DFT results

crystal & space group & functional & remark & piezoelectric strain coefficient (d21) [pC/N] & piezoelectric strain coefficient (d22) [pC/N] & piezoelectric strain coefficient (d23) [pC/N] & piezoelectric strain coefficient (d24) [pC/N] & piezoelectric strain coefficient (d25) [pC/N] & piezoelectric strain coefficient (d26) [pC/N] \\
\hline
MgGa2Te3Se & P1, triclinic & r²SCAN+rVV10 and r²SCAN & signs depend on the cell's orientation & -1.3 & 1.6 & -0.2 & -0.1 & -3.0 & 0.0 \\